First-principles data

Q: What does rev-vdW-DF2 give for TlOH (R-3m, no. 166)?
A: The heat of formation is -0.81 eV per atom.
Experimentally, TlOH (phase not stated) has a formation enthalpy of -56.9 kcal/mol (298 K).

Q: What does r²SCAN+U give for Rb2CoFeO4 (C2, no. 5)?
A: The heat of formation is -1.59 eV per atom.

Task: estimate the DFT-r2SCAN result for sanmartinite (ZnWO4).
Answer: heat of formation -2.14 eV per atom
In the lab, ZnWO4 (P2/c) shows a formation enthalpy of -1273.8 kJ/mol (monoclinic, 298 K).

Q: What does DFT-r2SCAN give for CsPb2ReO6 (P2_1/m, no. 11)?
A: The heat of formation is -1.68 eV per atom.

Task: estimate the DFT-r2SCAN result for GdTi2Os4B (P2/m, no. 10).
Answer: heat of formation -0.45 eV per atom

Task: estimate the r²SCAN+rVV10 result for MnInSn2Te2 (P-3m1, no. 164).
Answer: heat of formation -0.31 eV per atom

Task: estimate the DFT-PBE result for B2 RuAl (Pm-3m).
Answer: heat of formation -0.64 eV per atom
In the lab, it shows a formation enthalpy of -120 kJ/mol, or -0.64 eV/atom.

Q: What does DFT-PBE give for full-Heusler Ni2ZrIn?
A: The heat of formation is -0.42 eV per atom.

Task: estimate the DFT-r2SCAN result for Na2FeO3 (Cmc2_1, no. 36).
Answer: heat of formation -1.61 eV per atom

Task: estimate the DFT-PBE result for LaPdCd4 (Cmcm, no. 63).
Answer: heat of formation -0.38 eV per atom

Q: What does DFT-PBE give for Li5Mn7Ge4 (P-43m, no. 215)?
A: The heat of formation is -0.14 eV per atom.

Q: What does HSE06+D3 give for ZrSe2 (P-3m1)?
A: The heat of formation is -1.54 eV per atom.